DFT results

monoclinic CeCoAl intermetallic (C2/m, #12) by r2SCAN -> resistivity times mean free path along worst axis 36.4 ×10⁻¹⁶ Ω m²
ScZrCr4 (I-4m2) by r2SCAN -> resistivity times mean free path along worst axis 24.1 ×10⁻¹⁶ Ω m²
Zr5Co4 (C2/m) by r2SCAN -> resistivity times mean free path along worst axis 22.0 ×10⁻¹⁶ Ω m²
orthorhombic rhodium antimonide (Rh$_2$Sb) (Pnma, #62) by r2SCAN -> resistivity times mean free path along worst axis 27.9 ×10⁻¹⁶ Ω m²
orthorhombic YSc$_3$Cu$_2$ intermetallic (Pmc2$_1$, #26) by r2SCAN -> resistivity times mean free path along worst axis 46.8 ×10⁻¹⁶ Ω m², spin polarisation of current 1 %
tetragonal NbV$_5$Mo$_2$ intermetallic (I4/mmm, #139) by r2SCAN -> resistivity times mean free path along worst axis 5.89 ×10⁻¹⁶ Ω m², spin polarisation of current 4 %
tetragonal nickel tin arsenide (Ni$_{12}$Sn$_3$As) (P4/mmm, #123) by r2SCAN -> resistivity times mean free path along worst axis 55.3 ×10⁻¹⁶ Ω m²
Fe6GeSi (P4/mmm) by r2SCAN -> resistivity times mean free path along worst axis 11.3 ×10⁻¹⁶ Ω m², spin polarisation of current 73 %
rhombohedral Ba$_2$SrMg$_9$ intermetallic (R-3m, #166) by r2SCAN -> resistivity times mean free path along worst axis 21.6 ×10⁻¹⁶ Ω m²
monoclinic Sr$_2$PdAl$_2$ intermetallic (C2/c, #15) by r2SCAN -> resistivity times mean free path along worst axis 43.5 ×10⁻¹⁶ Ω m²
trigonal titanium vanadium gallium carbide (Ti$_3$VGa$_2$C$_2$) (P3m1, #156) by r2SCAN -> resistivity times mean free path along worst axis 35.2 ×10⁻¹⁶ Ω m²
CaNiAl (Pnma) by r2SCAN -> resistivity times mean free path along worst axis 40.7 ×10⁻¹⁶ Ω m²
orthorhombic lanthanum platinum silicide (LaPt$_2$Si) (Cmcm, #63) by r2SCAN -> resistivity times mean free path along worst axis 14.9 ×10⁻¹⁶ Ω m²
TiW2B2 (P4/mbm) by r2SCAN -> resistivity times mean free path along worst axis 23.5 ×10⁻¹⁶ Ω m²
monoclinic Sr$_2$GaSbP (P2$_1$/m, #11) by r2SCAN+rVV10 -> resistivity times mean free path along worst axis 355 ×10⁻¹⁶ Ω m²
monoclinic Pd$_4$Cu$_3$Au$_2$ intermetallic (C2/m, #12) by r2SCAN -> resistivity times mean free path along worst axis 14.1 ×10⁻¹⁶ Ω m²
rhombohedral V$_3$Mn intermetallic (R-3m, #166) by r2SCAN -> resistivity times mean free path along worst axis 13.4 ×10⁻¹⁶ Ω m²
Ba2Rh2Ga3 (C2/m) by r2SCAN -> resistivity times mean free path along worst axis 28.8 ×10⁻¹⁶ Ω m²
Ti5C4O (C2/m) by r2SCAN -> resistivity times mean free path along worst axis 14.7 ×10⁻¹⁶ Ω m²
orthorhombic BaMg$_2$Ga$_3$ intermetallic (Cmcm, #63) by r2SCAN -> resistivity times mean free path along worst axis 36.4 ×10⁻¹⁶ Ω m²
Y2TeS (R3m) by r2SCAN+rVV10 -> resistivity times mean free path along worst axis 309 ×10⁻¹⁶ Ω m²
tetragonal LaMnGa$_6$ intermetallic (P4/mmm, #123) by r2SCAN -> resistivity times mean free path along worst axis 20.7 ×10⁻¹⁶ Ω m², spin polarisation of current 6 %
tetragonal VCrNi$_{14}$ intermetallic (P4/mmm, #123) by r2SCAN -> resistivity times mean free path along worst axis 13.9 ×10⁻¹⁶ Ω m², spin polarisation of current 14 %
orthorhombic MnRu$_5$Ir$_6$ intermetallic (Cmmm, #65) by r2SCAN -> resistivity times mean free path along worst axis 12.4 ×10⁻¹⁶ Ω m²
tetragonal Y$_5$Ir$_2$Au intermetallic (I4/mcm, #140) by r2SCAN -> resistivity times mean free path along worst axis 37.6 ×10⁻¹⁶ Ω m²
monoclinic lutetium nickel boride (LuNi$_2$B$_2$) (C2/c, #15) by r2SCAN -> resistivity times mean free path along worst axis 23.6 ×10⁻¹⁶ Ω m²
orthorhombic Sr$_3$Au$_4$Al$_4$ intermetallic (Immm, #71) by r2SCAN -> resistivity times mean free path along worst axis 23.5 ×10⁻¹⁶ Ω m²
Sc5Co2IrIn2 (P4/mbm) by r2SCAN -> resistivity times mean free path along worst axis 29.3 ×10⁻¹⁶ Ω m²
tetragonal HfZrTa$_2$Sn$_2$ intermetallic (I4mm, #107) by r2SCAN -> resistivity times mean free path along worst axis 19.3 ×10⁻¹⁶ Ω m²
monoclinic ScHf$_5$ intermetallic (Cm, #8) by r2SCAN -> resistivity times mean free path along worst axis 20.6 ×10⁻¹⁶ Ω m²
Ti5In4Al (P4/mmm) by r2SCAN -> resistivity times mean free path along worst axis 84.9 ×10⁻¹⁶ Ω m²
ScMgSn (P63/mmc) by r2SCAN -> resistivity times mean free path along worst axis 27.6 ×10⁻¹⁶ Ω m²